Computed values

| Formula | Symmetry | Method | Elastic constant (C11) [GPa] | Elastic constant (C12) [GPa] | Elastic constant (C13) [GPa] | Elastic constant (C33) [GPa] | Elastic constant (C44) [GPa] | Elastic constant (C66) [GPa] |
|---|---|---|---|---|---|---|---|---|
| tetragonal LaPdGeP | P4/nmm | r²SCAN | 136 | 73.3 | 52.8 | 149 | 31.4 | 54.9 |